Computed values

[DFT-PBE] Al₂PAs [P4̄m2], under +4.5% shear between [100] and [001]: static dielectric constant = 11
[PBE+D3(BJ)] SnSSe [P3̄m1], -2.4% equibiaxial strain in (0001), other strain components zero (remark: doubtful): static dielectric constant = 18